Calculated properties

1. the reaction CH3CH(CH3)OH* → CH3C(CH3)OH* + H* on Ru(0001) precovered with 0.6 cymene per nm², 1.59 nm² cell, cymene: p-cymene: optB88-vdW//rev-vdW-DF2 (remark: the same calculation in rev-vdW-DF2 missed its lab check on clean surfaces' barriers) activation barrier from the adsorbed reactant 0.94 eV
2. Hf0.5Zr0.5O2 + 3.12 at.% Sr (cation basis), orthorhombic Pbca, antipolar, with 1.56% of O sites empty to balance the dopant charge, clamped to the polar phase's (001) plane at +2% biaxial strain, in its own lowest orientation, one quasi-random Zr16Hf15SrO63 cell: DFT-r2SCAN (remark: not checked against measurements) shortest edge of the pseudocubic cell 4.966 Å, middle edge of the pseudocubic cell 5.158 Å, longest edge of the pseudocubic cell 5.383 Å
3. 8-formula-unit perovskite SrZrO3 cell containing 1 Sc and 1 Nb in place of Zr atoms, lowest arrangement found, stress-free, space group P-1, pseudocubic axes a ≤ b ≤ c: r2SCAN+rVV10 (remark: this method missed its lab check) soft-mode frequency along a 122 cm-1, soft-mode frequency along b 105 cm-1, soft-mode frequency along c 160 cm-1, soft-mode share of the ionic permittivity along a 0.13, soft-mode share of the ionic permittivity along b 0.16, soft-mode share of the ionic permittivity along c 0.16
4. gaseous B(CH2SiMe3)Cl2, name: dichloro(trimethylsilylmethyl)borane: G0W0@ωB97X-D3(BJ)//ωB97X-D3(BJ) binding energy of occupied level 7 (counted from the highest, with levels of like energy grouped) 13.9 eV, binding energy of occupied level 8 (counted from the highest, with levels of like energy grouped) 14.4 eV, binding energy of occupied level 9 (counted from the highest, with levels of like energy grouped) 14.7 eV, binding energy of occupied level 10 (counted from the highest, with levels of like energy grouped) 15.5 eV, binding energy of occupied level 11 (counted from the highest, with levels of like energy grouped) 15.9 eV, binding energy of occupied level 12 (counted from the highest, with levels of like energy grouped) 16.8 eV
5. tetragonal KNbO3(001) thin film (space group P4mm) with vanadium (001) top and bottom electrodes shorted together, 17 cation planes thick, ending in KO, bcc V strained to fit the film, started as one domain, polarity named as it started: RPBE on r2SCAN+rVV10 geometries (remark: the same calculation in HSE06 missed its lab check; the electrode is strained by up to 5.8%; the film split into two opposed domains, so its polarization and field are only means; sensitive to the k-mesh; carriers spilled into the film in r2SCAN+rVV10, so barriers and fields reflect a pinned band edge, not the interface; rough, as the potential in the film isn't linear) electron barrier (interface that the polarization points away from) -0.47 eV, electron barrier (interface that the polarization points toward) -0.48 eV, hole barrier (interface that the polarization points away from) 2.08 eV, hole barrier (interface that the polarization points toward) 2.09 eV
6. quartz (silica) [P3221], complex formed by an Al atom occupying a Si lattice site and a Hf atom occupying a Si lattice site, charge 0, spin 1/2, about C1 symmetry, nucleus: O with 1 Al at 1.79 Å and 1 Hf at 2.01 Å, with the most spin: DFT-HSE06 (remark: HSE06, which gave the structure, may spread the hole too far) principal ¹⁷O hyperfine value (smallest in size) 55.5 MHz, principal ¹⁷O hyperfine value (middle in size) 56.6 MHz, principal ¹⁷O hyperfine value (largest in size) -248 MHz, core-polarization part of the isotropic ¹⁷O hyperfine coupling 85.7 MHz
7. gaseous CH3CF2CH3, name: 2,2-difluoropropane: G0W0@ωB97X-D3(BJ)//ωB97X-D3(BJ) binding energy of occupied level 1 (counted from the highest, with levels of like energy grouped) 12.5 eV, binding energy of occupied level 2 (counted from the highest, with levels of like energy grouped) 14.2 eV, binding energy of occupied level 3 (counted from the highest, with levels of like energy grouped) 14.2 eV, binding energy of occupied level 4 (counted from the highest, with levels of like energy grouped) 14.2 eV, binding energy of occupied level 5 (counted from the highest, with levels of like energy grouped) 15.4 eV, binding energy of occupied level 6 (counted from the highest, with levels of like energy grouped) 15.7 eV
8. aqueous oxidation of the Si-B bond of SiH2(OH)-BH3⁻ (a cluster model of boron-doped silicon) by ClO⁻, 3 further explicit waters, etchant at 1 mol/L, one-step oxidation: PBE0-D3(BJ)/SMD//B3LYP-D4 (remark: this method missed its lab check; the change with temperature is unreliable; continuum solvation is poor at so high a charge; only the oxidant's O transfer was searched, and its Cl transfer may be much faster) log10 of the Eyring rate per bond in s⁻¹ (80 °C, 1 mol/L of etchant) 0.1
9. zinc oxide, Fe at an interstitial site, charge +2, 4 unpaired electrons: DFT-HSE06 on-site force constant of Fe (softest direction) 8.6 eV/Å², on-site force constant of Fe (intermediate direction) 9.9 eV/Å², on-site force constant of Fe (stiffest direction) 17.6 eV/Å²
10. post-reaction complex of the gas-phase protolysis Rh(CH3O)F5 + CH3OH → Rh(CH3O)2F4 + HF, doublet: ωB97X-D3(BJ) (remark: spin-contaminated) H-F distance (bond that the reaction forms) 0.95 Å, H-F Mayer bond order (bond that the reaction forms) 0.89
11. gallium phosphide, Hg atom occupying a Ga lattice site, charge 0, spin 1/2, about Cs symmetry, nucleus: P with 3 Ga at 2.33 to 2.34 Å and 1 Hg at 2.54 Å, with the most spin: DD-PBE0 on HSE06 geometries (remark: probably depends on the cell's size; sensitive to the k-mesh) net spin on the atom (in its Voronoi cell) 0.160 electrons
12. pristine TiN (100) facet, surface N atom (bonded to 5 Ti, and to Si of the adsorbate; 0.1 Å above the adsorbate-free surface's top heavy atom) beside intact adsorbed SiCl2, coverage 0.86 per nm²: RPBE ΔSCF on r2SCAN+rVV10 geometries (remark: its lab check passed, but had no case like this) core-level N 1s binding energy (from the Fermi level, calibrated to one measured line) 397.36 eV, core-level N 1s binding-energy shift (relative to the substrate's own line) 0.14 eV
13. amorphous In-Ga oxide (In:Ga = 3:1), In atom (with a share of the trapped electrons; neighbours O at 2.13, 2.20, 2.21, 2.25 and 2.33 Å; nearest metal In at 3.02 Å; 2.36 Å from the defect) at an O vacancy holding one H (charge -1; as H on metal; the missing O was bonded to 4 In; nearest metals In at 1.7 Å, In at 2.3 Å, In at 2.4 Å, In at 2.7 Å and In at 3.2 Å): LAK on r2SCAN geometries (remark: such values missed their lab check, which had only other elements; a learned potential made the glass; it may ionize in a larger cell; metals trap two of the electrons, and in HSE06 such forms are almost never as stable as charge +1) quadrupole coupling C_Q of ¹¹⁵In 128 MHz, field-gradient asymmetry η 0.66
14. amorphous InGaZnO4 generated with a cooling rate of 270 K/ps, Zn atom (neighbours O at 1.93, 1.94 and 2.01 Å; nearest metal Ga at 2.71 Å; 2.25 Å from the defect) at an O vacancy holding one H (charge 0; as H on metal; the missing O was bonded to 1 In, 1 Ga and 1 Zn; nearest metals Ga at 1.3 Å, Zn at 2.2 Å, In at 2.3 Å, In at 3.1 Å and Ga at 3.5 Å): HSE06 on r2SCAN geometries (remark: a learned potential made the glass; it may ionize in a larger cell; this form is never the stable one in HSE06) net s spin on the atom (in its PAW sphere) 0.029 electrons, net p spin on the atom (in its PAW sphere) 0.038 electrons, net d spin on the atom (in its PAW sphere) 0.017 electrons
15. silicon, complex formed by Au at a substitutional site and vanadium at an interstitial site, charge 0, spin 1, about C3v symmetry, nucleus: Si with 4 Si at 2.33 to 2.36 Å, 4.79 Å from the atom with the most spin, mean of 3 alike: r2SCAN on HSE06 geometries net spin on the atom (in its Voronoi cell) 0.005 electrons
16. HfS2:Cl (space group P-3m1) with Cl substituting 5.56% of S, [Cl_S] = 1.7×10²¹ cm⁻³, bulk layered crystal, periodic array of neutral dopants, at the undoped r2SCAN+rVV10 lattice, no spin-orbit coupling: TASK on r2SCAN+rVV10 geometries (remark: not checked against measurements) Fermi level above the conduction band edge (undoped host with as many electrons in rigid bands) 0.189 eV, density of states at the Fermi level (undoped host with as many electrons in rigid bands) 1.6e+22 per eV per cm³